Calculated properties

According to PBEsol, Al1 Ni7 (space group I4/mmm, #139) has a DOS within ~0.2 eV of E_F of 1.277 states/eV per atom, a spin polarisation near the Fermi level of -68.68 %, a shear modulus (VRH average) of 100.6 GPa, an E_Hill of 261.4 GPa, a C11 of 294.4 GPa and a C12 of 175.1 GPa. At the vdW-DF-C09 level, In1 P1 Sr1 (space group P4/nmm, #129) shows a DOS within ~0.2 eV of E_F of 0.244 states/eV per atom. At the optB86b-vdW level, the (111) surface of L12 VPd₃ (11.1 Å film) shows a DOS within ~0.2 eV of E_F of 1.160 states/eV per atom, a spin polarisation near the Fermi level of 61.37 % and a maximum local spin moment of 1.632 μ_B. At the r2SCAN level, the (112̄0) surface of Ag1 Al1 Zr1 (space group P6̄m2, #187) (11.2 Å film) shows a DOS within ~0.2 eV of E_F of 0.808 states/eV per atom.